r2SCAN predicts that the W-W contact between bcc (110) faces with interfacial O at 28.2 at/nm² (lower layer first, close-packed rows parallel) (remark: this method missed its lab check; an idealized interface; a small or negative work is unsure; a lower structure may exist) has a work of separation for the easiest cleavage plane of 0.09 J/m2. r2SCAN gives the Σ33 (225)[1-10] symmetric tilt grain boundary in fcc Ir (remark: not checked against measurements) a separation energy of 4.95 J/m2.